First-principles data

We ran LDA on trigonal Ge₂As₂Te₅ [#164] ((0001) biaxial strain, ε = -1.2%) and found that its strain energy per atom is 2.439 meV/atom and its avg. in-plane stress (+ = tension) is -1.251 GPa.